Simulation summary

Q: What does SevenNet-l3i5+D3(BJ) (machine-learned potential) give for C₂₂H₂₄S₄ (P1̄, triclinic)?
A: The lowest optical phonon at the zone centre (negative if imaginary) is 15.98 cm⁻¹.

Task: estimate the PBEsol result for TiRu₆Ge₆ (P6/mmm, hexagonal) (using the TiCo₆Ge₆ cell parameters).
Answer: density of states within about 0.4 eV of the Fermi level 0.819 states/eV per atom, spin polarisation near the Fermi level 0.68 % and largest spin moment on one atom 0.499 μB

Task: estimate the MS1 result for Ba2MnB2O6 (C2/m) (spins alternating (110) planes).
Answer: magnetic moment 0.00 μB per atom

Task: estimate the HSE06 result for Mo₄Rh₈Co₃Ni (Cm, monoclinic) (biaxially strained by -1% in the (010) plane).
Answer: magnetic moment 0.44 μB per atom